Computed values

Calculations on Mo<sub>3</sub>Rh<sub>4</sub>Ir (Cmm2) with r²SCAN+rVV10 yield a calculated energy band gap of 0.00 eV. Calculations on Sr<sub>2</sub>NiF<sub>6</sub> (P-3m1) with rSCAN (remark: doubtful: it includes the strain energy of another functional's geometry) yield a formation enthalpy of -3.56 eV/atom. Calculations on CrV<sub>2</sub>NbN<sub>4</sub> (I-4m2) with DFT (PBEsol) (remark: doubtful) yield a magnetic moment per atom of 0.17 μ_B/atom. With HSE06 hybrid DFT, we obtain for TaPd<sub>7</sub> (Fm-3m) a calculated energy band gap of 0.00 eV.